First-principles data

When the etch step (*O)Si(OH)3 + H2O(g) + H2O(g) → *OH + H2O(g) + Si(OH)4(g) (H2O breaking the last Si-O back bond, with a second H2O as the proton's relay; once the site has reacted with 1 H2O) on geminal-silanol-terminated α-quartz SiO2(0001) (9.7 OH nm⁻²) (1.44 nm² surface cell) is calculated with transition-state theory on HSE06-D3(BJ)//r2SCAN+rVV10 with a CCSD(T) cluster correction (remark: r2SCAN+rVV10 missed its lab check on barriers; a higher saddle may lie on the way), the log₁₀ of the surface reaction rate constant k (s⁻¹) from the adsorbed state at 25 °C is -30.8, the log₁₀ of the surface reaction rate constant k (s⁻¹) from the adsorbed state at 250 °C is -12.9 and the log₁₀ of the surface reaction rate constant k (s⁻¹) from the adsorbed state at 600 °C is -3.4.